Simulation summary

Ba1 Ge2 Mg4 Si1 in P4/mmm, No. 123 / HSE06 / lowest Γ-point phonon frequency excluding acoustic modes (imaginary reported as negative): 77.04 cm-1
Cd1 S3 Te3 Zn5 in P3m1, No. 156 / PBEsol (remark: doubtful: two programs disagree under PBEsol) / c-axis phonon thermal conductivity κph at room temperature: 1.567 W/m-K
As1 Br1 Zn2 in I-42d, No. 122 / r²SCAN / electron band mass: 0.14 mₑ
Ga5P4Sb in Imm2, -0.5% biaxial strain in the (100) plane / GFN1-xTB (tight binding) (remark: without LO-TO splitting) / highest Γ-point phonon frequency: 343 cm-1
Ga3 In2 P3 S3 in Pmm2, No. 25 / PBEsol / K0: 47 GPa
C1 Si3 in P-4m2, No. 115, +1.6% biaxial strain parallel to (001), zero out-of-plane strain / PBEsol / electronic density of states near the Fermi level (within about 0.2 eV): 0.129 states/eV per atom / intraband plasma frequency ωp (isotropic average): 1.728 eV / Drude ħω_p (ab-plane component): 1.894 eV / direction-averaged ρλ: 78.05 10⁻¹⁶ Ω m² / basal-plane ρλ: 66.01 10⁻¹⁶ Ω m² / ρ0λ along c: 122.9 10⁻¹⁶ Ω m²
AgIBr6 in Fm-3m / WC / electronic density of states near the Fermi level (within about 0.2 eV): 0.408 states/eV per atom
Ag1 Pd1 Sc2 in P4/mmm, No. 123 / vdW-DF-cx / lowest Γ-point phonon frequency excluding acoustic modes (imaginary reported as negative): 91.65 cm-1
Hf1 Mo1 N2 in P-6, No. 174 / PET-OMAD-S (machine-learned potential) / formation enthalpy: -1.18 eV atom⁻¹
BaAgInGa2 in Imm2 / PBEsol (remark: without LO-TO splitting) / highest Γ-point phonon frequency: 175 cm-1
F2 O1 Se1 in Pca21, No. 29 / rVV10 / lowest Γ-point phonon frequency excluding acoustic modes (imaginary reported as negative): 37.03 cm-1
Ag1 Co1 Sc2 in P4/mmm, No. 123 / r²SCAN / electronic density of states near the Fermi level (within about 0.2 eV): 0.595 states/eV per atom / mean carrier speed at the Fermi energy: 4.742 10⁵ m/s / spin polarisation in the vicinity of the Fermi level: 19.01 % / largest local magnetic moment (spin contribution): 1.381 μB